DFT results

MgS (space group F-43m) by r2SCAN+rVV10 => adhesion energy per unit area on Ag(001) calculated with r2SCAN+rVV10 0.75 J m-2, Ag(001) interface energy σ$_{int}$ from r2SCAN+rVV10 1.30 J m-2, wetting ratio with the silver (001) surface calculated using r2SCAN with the rVV10 van der Waals correction 0.29
Li4TeO5 (space group P-1), partner: Ag(001) by r2SCAN+rVV10 => adhesion energy per unit area on Ag(001) calculated with r2SCAN+rVV10 0.60 J m-2, wetting ratio with the silver (001) surface calculated using r2SCAN with the rVV10 van der Waals correction 0.23, Ag(001) interface energy σ$_{int}$ from r2SCAN+rVV10 1.56 J m-2